| Formula | System | Functional | Remark | Result |
|---|---|---|---|---|
| t-ZrO₂ (101) slab in vacuum (P42/nmc, 5 cation layers) | indexed on a 3.6 × 3.6 × 5.2 Å cell, with 1 HCl taken up on each face per 45 Å² cell | PBEsol on r²SCAN+rVV10 geometries | not checked against measurements; sensitive to the arrangement of H | unsigned vacuum potential jump ΔV_vac between opposite faces 0.01 eV |
| M-phase (P21/c) Hf₀.₅Zr₀.₅O₂ (1̄01) film with 8 layers of metal ions and vacuum on both sides | Hf and Zr in alternate planes, with 5 H2O taken up on each face per 35 Å² cell | r²SCAN+rVV10 | not checked against measurements; some molecules are loosely bound and turn easily; sensitive to the arrangement of H | unsigned vacuum potential jump ΔV_vac between opposite faces 0.00 eV; ΔIP vs. bare film (bulk VBM reference, mean of both surfaces) -0.42 eV |
| t-HfO₂ (100) slab in vacuum (P42/nmc, 8 cation layers) | indexed on a 3.6 × 3.6 × 5.2 Å cell, with 5 H2O taken up on each face per 37 Å² cell | r²SCAN on r²SCAN+rVV10 geometries | not checked against measurements; it may have no barrier to the lower form; some molecules are loosely bound and turn easily; sensitive to the arrangement of H; only metastable | unsigned vacuum potential jump ΔV_vac between opposite faces 0.00 eV |